- non-crystalline SiO2 carrying 4.1 OH per nm² of surface, Cl atom (in Cl2Mo; bonded to Mo; Cl-Mo 2.27 Å) of the adsorbed product of the step O-H* + (O)2MoCl3* → (O)3MoCl2* + HCl (earlier: MoCl5 binds at O-H and loses Cl as HCl, then the grafted group loses Cl as HCl to another O-H), coverage = 0.69/nm2: r²SCAN ΔSCF on r²SCAN+rVV10 geometries (remark: its lab check passed, but had no case like this; one small patch, and a learned potential made the glass; the surface is metastable, as it has a lower form; the product may have lower forms) Cl 2p3/2 BE (vs. E_vac of the adsorbate-free surface, one-point calibration to experiment) 204.78 eV